DFT results

| Formula | Symmetry | Method | Net moment [μB/atom] |
|---|---|---|---|
| NbFe₄Al | #216 | r2SCAN meta-GGA | 1.29 |
| Th4NpS10 | I4/m | r2SCAN meta-GGA | 0.00 |
| MgMn₅Ti(PO₄)₆ | #1 | r2SCAN+U | 0.08 |
| La2CuPtO6 | P21/m | r2SCAN+U | 0.00 |
| Na₂CePuTe₄ | #10 | r2SCAN+rVV10 | 0.00 |
| Na₂CdPuSe₄ | #10 | r2SCAN+rVV10 | 0.00 |
| Bi₃O₂(PO₄)₂ | #2 | r2SCAN meta-GGA | 0.07 |
| FeIr | #62 | r2SCAN meta-GGA | 0.00 |
| FeIn₂AlO₆ | #146 | r2SCAN+U | 0.00 |
| Ti₂Co₄Al₃ | #164 | r2SCAN meta-GGA | 0.46 |
| NpI₃Br | #63 | r2SCAN+rVV10 | 0.00 |
| Na₂CuMgF₆ | #14 | r2SCAN+U | 0.00 |
| La₄Pd₂O | #139 | r2SCAN meta-GGA | 0.04 |
| Ca₃Fe₂Zr₂SiO₁₂ | #142 | r2SCAN+U | 0.00 |
| V₅CrMn₄ | #123 | r2SCAN meta-GGA | 0.12 |
| Tl₂Ni(SeO₃)₂ | #12 | r2SCAN+U+rVV10 | 0.00 |
| K₅CoO₂S | #123 | r2SCAN+rVV10 | 0.00 |
| La₅Sc₄ | #139 | r2SCAN meta-GGA | 0.34 |
| Sc₃AgC | #74 | r2SCAN meta-GGA | 0.00 |
| PbMnCl5 | C2/c | r2SCAN+U+rVV10 | 0.00 |
| SrCo₂AsN | #63 | r2SCAN meta-GGA | 0.00 |
| YSc₂Mg | #123 | r2SCAN meta-GGA | 0.00 |
| Ba₂Cu₂O₅ | #55 | r2SCAN meta-GGA | 0.03 |
| Zr₄TiAl₃ | #51 | r2SCAN meta-GGA | 0.00 |